Computed values

Calculations on a tantalum-on-zirconium substitution (Ta_Zr) (site 1 of 3) in rhombohedral Al2 C3 Zr5 [R-3m] (20% Ta) with PBEsol yield a density of states within about 0.4 eV of the Fermi energy of 0.350 states/eV per atom.
With PBEsol, we obtain for Ga substituting for Sn (8-fold site) in Ba5Sn3 [Fmmm] (1 in 12) a density of states within about 0.4 eV of the Fermi energy of 0.727 states/eV per atom.
Calculations on hexagonal Mo1 S4 V1 [P-6m2] with LDA yield a density of states within about 0.4 eV of the Fermi energy of 0.399 states/eV per atom and a highest spin moment of any atom of 0.000 Bohr magnetons.
With AM05, we obtain for Ga substituting for Si (site 1 of 2) in Ge3Si2C [P3m1] (1 in 8) a density of states within about 0.4 eV of the Fermi energy of 0.120 states/eV per atom.
Calculations on a tungsten-on-zirconium substitution (W_Zr) in tetragonal ordered Hf₀.₅Zr₀.₅N [P4/mmm] (under -0.8% of biaxial strain in the (001) plane, 1 in 8) with MS2 (remark: doubtful) yield a density of states within about 0.4 eV of the Fermi energy of 0.301 states/eV per atom.
With r²SCAN, we obtain for a neutral silver vacancy defect (Vac_Ag) (8-fold site) in hessite (Ag₂Te) (24-atom cell) a density of states within about 0.4 eV of the Fermi energy of 0.298 states/eV per atom.
Calculations on NiAs-type TiAs (under -0.8% of biaxial strain in the (0001) plane) with PBEsol yield a density of states within about 0.4 eV of the Fermi energy of 0.771 states/eV per atom.
Calculations on orthorhombic B4 Cd1 Sn1 [Pmmm] with r²SCAN yield a density of states within about 0.4 eV of the Fermi energy of 0.242 states/eV per atom.
Calculations on NbW3S8 [Pmm2] with GFN1-xTB (tight binding) yield a density of states within about 0.4 eV of the Fermi energy of 0.309 states/eV per atom.
Calculations on neutral interstitial mercury (Hgᵢ) in orthorhombic Hg1 Mg2 [Pnma] (24-atom cell) with r²SCAN+rVV10 yield a density of states within about 0.4 eV of the Fermi energy of 0.306 states/eV per atom.
Calculations on an antimony-on-tin substitution (Sb_Sn) (4-fold site) in monoclinic ordered SnSi₁.₅Ge₁.₅C [Cm] (1 in 6) with r²SCAN (remark: doubtful: this method may have relaxed the cell to another structure than the given one) yield a density of states within about 0.4 eV of the Fermi energy of 0.137 states/eV per atom.
Calculations on a neutral W interstitial in TaWS3Te [P3m1] (24-atom cell) with PBE yield a density of states within about 0.4 eV of the Fermi energy of 0.355 states/eV per atom.
With LAK, we obtain for P substituting for C in PbGeCSi [R3m] (14.3% P) a density of states within about 0.4 eV of the Fermi energy of 0.117 states/eV per atom.
With r²SCAN, we obtain for an arsenic-on-silicon substitution (As_Si) in monoclinic C3 Si2 Zr5 [C2/m] (1 in 6) a density of states within about 0.4 eV of the Fermi energy of 0.342 states/eV per atom.
Calculations on rock-salt ZrC [Fm-3m] with rSCAN yield a density of states within about 0.4 eV of the Fermi energy of 0.137 states/eV per atom.
Calculations on orthorhombic ordered Hf₀.₂₅Zr₀.₇₅N [Cmmm] with r²SCAN yield a density of states within about 0.4 eV of the Fermi energy of 0.314 states/eV per atom.